- hydroxylated m-ZrO2(-111), bridging OH coverage 4.5 nm⁻², reaction O-H* + MoO2Cl2 → O-MoO2Cl* + HCl at a full inhibitor layer of acetylacetone (enol) (bound by Hacac + OH* → C5H7O2* + H2O; 3.0 per nm²), 1.33 nm² surface unit cell: optB88-vdW//r2SCAN+rVV10 (remark: not checked against measurements) ΔE‡ relative to the separated reactants 0.39 eV, ETS − EIS, with the adsorbed state as initial state (IS) 1.11 eV, ΔETS, inhibited minus uninhibited surface, each at its best site 2.25 eV, ΔE, separated reactants → adsorbed products -0.50 eV, reaction energy from the separated reactants to the separated products 0.01 eV
- vacant O site at the 180° domain wall lying in the (110) plane of the polar o-phase (Pca2₁) of Hf0.5Zr0.5O2, with the tetragonal pattern reversed and the polar layers in register, cations ordered in planes that alternate along c, charge +2, defect at (0.25, 0.25, 0.25) of the non-polar parent's cell, 4-fold O site, one defect per 74 Å² of wall, wall moving with oxygen crossing the cation plane: LDA on r2SCAN+rVV10 geometries (remark: not checked against measurements; depends on the cell's width; a lower path may be missing; uncorrected for its images' field, which can attract the wall) energy barrier for the domain wall to step through the defect in the easier direction 0.523 eV, migration barrier for the domain-wall step through the defect, harder direction 0.536 eV, overall DW propagation barrier across the defect site (easier direction) 0.523 eV, overall energy barrier for the domain wall to pass the defect, harder direction 0.566 eV